{"compound": "Al2GaP2As(010) surface", "space_group": "No. 44", "system": "slab thickness = 3.9 Å", "method": "PBE0@PBE", "computed smallest valence-to-conduction band gap at the same k-point [eV]": 3.522}
{"compound": "HfZrTi2Si8", "space_group": "No. 8", "method": "r²SCAN", "unit-cell edge length a [Å]": 7.197, "b [Å]": 7.211, "cell parameter along the c axis [Å]": 7.321}
{"compound": "ScCd3(0001) surface", "space_group": "No. 194", "system": "slab thickness = 7.2 Å", "method": "GGA-PBEsol", "remark": "doubtful", "DOS near EF (about ±0.2 eV) [states/eV per atom]": 0.459}
{"compound": "BaPtSb", "space_group": "No. 187", "system": "neutral vacant antimony site (Va(Sb)), 24-atom supercell, referenced to the pure elements", "method": "PET-OMat-S (machine-learned potential)", "E_form [eV]": 2.41}